formula & space group & system & functional & net spin moment of the cell [μB] & largest spin moment on one atom [μB] \\
\hline
orthorhombic Mg₃CdZn₂O₆ & C222 & neutral missing magnesium atom (site 1 of 2), calculated in a cell of 48 atoms & DFT-r2SCAN & 2 & 0.414 \\